crystal, theory, remark, result
gas-phase dissociative ionization e⁻ + AlMe(NH2) → AlMe⁺ + NH2 + 2 e⁻, PBE0-D3(BJ)//ωB97X-D3(BJ), not checked against measurements, 0 K thermochemical threshold energy 10.67 eV
"Ti substitution at Mo paired with a neighbouring H adatom, free-standing 2D 2H-MoS2", r2SCAN+rVV10, the same atoms are lower as another defect; such values missed their lab check, (0/+1) CTL above the VBM -0.17 eV; (0/+1) CTL below the CBM 1.94 eV; vacuum-referenced (+1/0) charge transition level -6.33 eV; (−1/0) CTL above the VBM 0.74 eV; (−1/0) CTL below the CBM 1.03 eV; vacuum-referenced (0/-1) charge transition level -5.42 eV